{"compound": "CuZrNS", "space_group": "R-3m, rhombohedral", "method": "r2SCAN", "Cu 3d electron count per atom (filled states)": 9.8, "Cu 3d-band center vs. VBM (occupied states) [eV]": -2.20, "Zr 4d electron count per atom (filled states)": 2.1, "Zr 4d-band center vs. VBM (occupied states) [eV]": -4.15, "N 2p electron count per atom (filled states)": 4.1, "N 2p-band center vs. VBM (occupied states) [eV]": -3.67}